| formula | space group | case | theory | remark | result |
|---|---|---|---|---|---|
| Bi4Te3Se3 | R3m | - | r2SCAN+rVV10 | - | energy above hull 1 meV/atom; cohesive energy 2.95 eV/atom; density 7.56 g/cm³; formation energy with spin-orbit coupling -0.277 eV/atom |
| LiUN2 | I41/amd | at 300 kelvin | r²SCAN | - | lattice thermal conductivity (a) 9.7 W/(m K); lattice thermal conductivity (b) 9.7 W/(m K); lattice thermal conductivity (c) 12 W/(m K) |
| CsB3O5 | P212121 | - | r²SCAN | - | largest shear thickness coupling k2 0.9 %; largest clamped film e31f 0.13 C/m²; largest harvesting figure 0.29 GPa |
| stannite-type copper magnesium tin selenide | - | - | r2SCAN + SOC | The undoped crystal's own electrons and holes change the coefficient by 10 μV/K or more up to 10¹⁸ per cm³ at 300 K, up to 10¹⁹ at 600 K and up to 10²⁰ at 900 K, and the second set's often at heavier doping and lower temperature too. Those values, of which some even have their sign reversed, hang on the gap, and on giving electrons and holes the same relaxation time. r2SCAN usually makes a gap too narrow. HSE06 gives these bands a gap of 0.91 eV | undoped conductivity over relaxation time (300 K) 0.033 ×10¹⁸ per Ω m s; undoped conductivity over relaxation time (600 K) 0.52 ×10¹⁸ per Ω m s; undoped conductivity over relaxation time (900 K) 1.6 ×10¹⁸ per Ω m s |
| CuPtGaO4 | Imma | hole carriers | r2SCAN + SOC | The undoped crystal's own electrons and holes change the coefficient by 10 μV/K or more up to 10¹⁹ per cm³ at 600 K and up to 10²⁰ at 900 K, and the second set's often at heavier doping and lower temperature too. Those values, of which some even have their sign reversed, hang on the gap, and on giving electrons and holes the same relaxation time. r2SCAN usually makes a gap too narrow. HSE06 gives these bands a gap of 1.43 eV; The holes are so heavy that they may hop rather than move in bands, which the calculation assumes | Seebeck coefficient at 900 K (doping 1e+18 per cm³) -305 μV/K; Seebeck coefficient at 900 K (doping 1e+19 per cm³) -291 μV/K; Seebeck coefficient at 900 K (doping 1e+20 per cm³) 27 μV/K; Seebeck coefficient at 900 K (doping 1e+21 per cm³) 278 μV/K |
| In3GaP4 | P-43m | hole carriers | r2SCAN + SOC | - | Seebeck coefficient at 300 K (doping 1e+18 per cm³) 530 μV/K; Seebeck coefficient at 300 K (doping 1e+19 per cm³) 336 μV/K; Seebeck coefficient at 300 K (doping 1e+20 per cm³) 165 μV/K; Seebeck coefficient at 300 K (doping 1e+21 per cm³) 48 μV/K |
| Hf5Te4 | I4/m | - | PBEsol | - | superconducting temperature at other mu star (0.10) 0.41 K; superconducting temperature at other mu star (0.16) 0.00 K |
| YNbRh2Bi2 | Pmn21 | - | r²SCAN | - | powder d 168 pm/V; largest d with pump and harmonic polarised alike 249 pm/V; Miller ratio 0.028 pm/V |
| brannerite-type thorium titanate | - | - | r²SCAN | - | mean phonon frequency (Th) 111 cm-1; mean phonon frequency (Ti) 312 cm-1; mean phonon frequency (O) 418 cm-1 |
| K3Cr11S18 | C2/m | - | r²SCAN | without LO-TO splitting | highest zone-center phonon frequency 389 cm⁻¹ |
| AgMn(PO4)2 | C2/m | - | HSE06 | - | electronic permittivity 4.54; refractive index 2.13; birefringence 0.339; reflectance below the gap 0.130; electronic polarisability 17.9 Å³ per formula unit |
| CaMnP2O7 | P-1 | - | r2SCAN+U | - | highest phonon frequency 1226 cm-1; highest longitudinal phonon frequency at gamma 1226 cm-1; mean phonon frequency 479 cm-1; Debye temperature of the mean phonon frequency 918 K; widest phonon gap 176 cm-1; zero point energy 89.0 meV/atom |
| C2H7NS | Cc | - | r2SCAN+rVV10 | - | mean phonon frequency (C) 761 cm-1; mean phonon frequency (H) 1686 cm-1; mean phonon frequency (N) 686 cm-1; mean phonon frequency (S) 218 cm-1 |
| β-germanium(IV) selenide | P21/c | conduction-band electrons | r2SCAN + SOC | - | highest power factor over relaxation time (300 K) 6.4 ×10¹⁰ W/(m K² s); highest power factor over relaxation time (600 K) 9.7 ×10¹⁰ W/(m K² s); highest power factor over relaxation time (900 K) 11 ×10¹⁰ W/(m K² s) |
| Cs2Rb3KI6 | C2/m | - | r2SCAN+rVV10 | - | vibrational free energy (50 K) 8 meV/atom; vibrational free energy (100 K) -5 meV/atom; vibrational free energy (200 K) -48 meV/atom; vibrational free energy (298 K) -102 meV/atom; vibrational free energy (600 K) -315 meV/atom; vibrational free energy (1000 K) -657 meV/atom |
| HfV2O6 | C2/m | at 300 K | r2SCAN+U | - | lattice thermal conductivity (a) 5.4 W/(m K); lattice thermal conductivity (b) 8.9 W/(m K); lattice thermal conductivity (c) 7.2 W/(m K) |
| Ag3Hf2F14 | P-1 | - | r²SCAN | - | rms displacement along one axis at 298 K (Ag) 0.113 Å; rms displacement along one axis at 298 K (Hf) 0.100 Å; rms displacement along one axis at 298 K (F) 0.165 Å |
| ZnTe | F-43m | electrons | r2SCAN + SOC | - | Seebeck coefficient at 300 K (doping 1e+18 per cm³) -220 μV/K; Seebeck coefficient at 300 K (doping 1e+19 per cm³) -75 μV/K; Seebeck coefficient at 300 K (doping 1e+20 per cm³) -78 μV/K |
| barium chromate(V) | C2 | - | r2SCAN+U | - | net magnetic moment 0.2 μB per atom |
| YBi2O4Cl | P4/mmm | at 600 kelvin | r²SCAN | - | lattice thermal conductivity within one 100 nm grain (a) 4.2 W/(m K); lattice thermal conductivity within one 100 nm grain (b) 4.2 W/(m K); lattice thermal conductivity within one 100 nm grain (c) 0.62 W/(m K) |
| ScUS3 | Cmcm | - | r²SCAN | without LO-TO splitting | highest zone-center phonon frequency 355 cm⁻¹ |
| Be2Ge2AsP3 | C2 | - | r²SCAN | signs depend on the cell's orientation | Pockels coefficient (r63) 0.70 pm/V; Pockels coefficient (r22) 0.04 pm/V |
| spinel cadmium manganite | - | at 300 kelvin | r2SCAN+U | - | frequency below which heat is carried (50%) 68 cm-1; frequency below which heat is carried (90%) 283 cm-1 |
| MgCdTe2 | Cm | at 300 kelvin | r2SCAN+rVV10 | - | frequency below which heat is carried in 100 nm grains (50%) 34 cm-1; frequency below which heat is carried in 100 nm grains (90%) 80 cm-1 |